Task: estimate the r2SCAN+rVV10 result for the reaction O-H* + RuO4 → O-RuO3(OH)* at a full inhibitor layer of trimethoxy(phenyl)silane (bound by SiPh(OMe)3 + H* → SiC8H11O2* + CH4O; 2.1 per nm²), less one molecule per cell, on amorphous SiO2 with 4.1 OH/nm² (1.45 nm² supercell) (remark: one patch of a glass that a learned potential made; the reference layer relaxed to a lower form; the slab has a lower form).
Answer: d(H–O)_TS, shortest of 4 reacting pairs 1.07 Å, largest of 4 reacting H–O interatomic distances at the saddle point 1.35 Å and reacting Ru···O separation at the transition state 2.18 Å